Calculated properties

According to PBEsol on r²SCAN geometries, dissolved Ni in Ta2C (space group P-3m1) (rich limits set by the pure elements or spontaneous vacancies, ignoring other compounds) (remark: the same calculation in r2SCAN missed its lab check) has an equilibrium activation energy of diffusion by Ta vacancies, from its most stable site (Ta-rich) of 8.12 eV and an equilibrium activation energy of diffusion by Ta vacancies, from its most stable site (C-rich) of 7.12 eV.
At the optB86b-vdW on r²SCAN geometries level, dissolved Al in Ta2N (space group P-31m) (rich limits set by the pure elements or spontaneous vacancies, ignoring other compounds) (remark: the same calculation in r2SCAN missed its lab check) shows an equilibrium activation energy of diffusion by Ta vacancies, from its most stable site (Ta-rich) of 6.00 eV and an equilibrium activation energy of diffusion by Ta vacancies, from its most stable site (N-rich) of 4.45 eV.
According to r2SCAN meta-GGA, Ag impurity in hexagonal TaN (space group P$\bar{6}$m2) (rich limits from the elemental reference phases or the onset of spontaneous vacancy formation, neglecting secondary compound phases) (remark: this method missed its lab check) has an equilibrium activation energy of diffusion by Ta vacancies, from its most stable site (Ta-rich) of 6.12 eV and an equilibrium activation energy of diffusion by Ta vacancies, from its most stable site (N-rich) of 3.46 eV.
At the PBEsol on r²SCAN geometries level, Au impurity in hexagonal TaSi$_2$ (space group P6$_2$22) (rich limits from the elemental reference phases or the onset of spontaneous vacancy formation, neglecting secondary compound phases) (remark: the same calculation in r2SCAN missed its lab check; this route is in doubt) shows an equilibrium activation energy of diffusion by Ta vacancies, from its most stable site (Ta-rich) of 11.44 eV and an equilibrium activation energy of diffusion by Ta vacancies, from its most stable site (Si-rich) of 7.08 eV.